amorphous InGaZnO4, In atom (with a share of the trapped electrons; neighbours O at 2.16, 2.18, 2.43 and 2.59 Å; nearest metal Ga at 2.75 Å; 1.73 Å from the defect) at an O vacancy with one H 4.0 Å away (charge -1; as H on metal; the missing O was bonded to 1 In, 1 Ga and 1 Zn; the metals nearest to the vacant site are Ga at 1.4 Å, In at 1.7 Å, Zn at 2.2 Å, Zn at 3.3 Å and In at 3.5 Å) by r2SCAN (remark: a learned potential made the glass; metals trap two of the electrons, and in HSE06 such forms are almost never as stable as charge +1) -> gain of s electrons in the atom's sphere (relative to the same atom without the defect) 0.17